formula & case & functional & remark & result \\
\hline
Cl at the Σ19 (116)[1-10] symmetric tilt grain boundary in bcc Mo & Γ = 1/0.61 atoms/nm² & DFT (PBEsol) & only its sign in r2SCAN was checked against measurements & Rice-Wang change in work of separation per solute atom, solute at its most stable site on either fracture surface (negative if embrittling) -2.87 eV \\
tin at the coincidence-site-lattice interface between copper (111) and tantalum-terminated rock-salt TaN(111) & A = 0.72 nm² per solute, coincidence lattice of 13:9 surface meshes, azimuthal rotation 13.9°, TaN strained by -2.3% and -2.3% & RPBE & the same calculation in r2SCAN missed its lab check; an idealized interface, with no sites tried inside the TaN; the partner has distorted; the conductor would break within itself first & ΔW_sep per solute atom (Rice-Wang), solute on the Cu fracture surface, negative for embrittlement -0.79 eV \\
interstitial C at the coincidence interface of B20 CoSi(001) with Ru(0001) & A = 0.96 nm² per solute, coincidence lattice of 5:15 surface meshes, azimuthal rotation 11.6°, Ru strained by 2.5% and -1.4% & DFT (PBEsol) & the same calculation in r2SCAN missed its lab check; an idealized interface, with no sites tried inside the Ru; the interface was relaxed in a higher electronic state; the conductor would break within itself first & Rice-Wang change in cleavage work per impurity atom (negative when embrittling), impurity left on the CoSi side of the cleaved interface 0.87 eV \\
Pd in the symmetric tilt Σ3(111)/[1-10] GB of fcc Cu & Γ = 1/0.66 atoms/nm² & DFT (PBEsol) & only its sign in r2SCAN was checked against measurements & Rice-Wang change in work of separation per solute atom, solute at its most stable site on either fracture surface (negative if embrittling) -0.16 eV \\